DFT results

When perovskite GdScO3 (+0.8% uniaxial deformation along [010]) is calculated with r2SCAN, the harmonic average of the effective mass of holes over crystal directions is 1.072 m0 and the largest local spin magnetic moment μ_spin is 6.754 μ_B.

We ran PBE0 on ordered Ge0.75Si0.25 in P3m1 (+1.5% biaxial strain in (0001), no Poisson relaxation) and found that its theoretical min. direct gap is 1.288 eV.

We ran RPBE on Fe3RhN in Pm-3m and found that its bulk modulus B is 166 GPa.

When KLaZrTiO6 in F-43m is calculated with LAK, the theoretical energy band gap is 2.9 eV.